Calculated properties

Calculations on Pt5InP (No. 123) with HSE yield a density of states within about 0.2 eV of the Fermi level of 0.126 states/eV per atom.

With HSE, we obtain for Sn2Ge3Se2Te3 (No. 160) (remark: doubtful: it includes the strain energy of another functional's geometry) an energy of formation of -0.17 eV per atom.